monoclinic ordered TiTa0.5Nb0.5C2 [P2/m] by r²SCAN → average interband contribution to Im(ε) in the 800–2500 nm range 8.4
trigonal SrHoInBr6 [P-31c] by r²SCAN+rVV10 shifted to the HSE06 gap → ordinary-ray index of refraction at a wavelength of 589 nm 1.96, real part of the refractive index for E ∥ c at 589 nm 1.94
trigonal ordered Rb0.5Na0.5ZnSb [P-3m1] by r²SCAN+rVV10 shifted to the HSE06 gap → long-wavelength refractive index 3.07, optical dielectric constant 9.41, index of refraction at 589 nm 3.52, double refraction at long wavelengths 0.801, birefringence Δn at 589 nm 0.846, photon energy hν at the 1 per micron onset of direct absorption 1.58 eV
monoclinic Y2O2(SO4) [C2/c] by r²SCAN shifted to the HSE06 gap → photon energy hν at the 1 per micron onset of direct absorption 7.07 eV, computed onset–gap separation (E_onset − E_gap) 0.10 eV, photon energy hν at the 10 per micron onset of direct absorption 7.35 eV, absorption coefficient at 589 nm from direct transitions 0.00 per μm, ideal solar conversion efficiency of a 0.5 micron thick PV cell without phonon-assisted absorption 0.0 %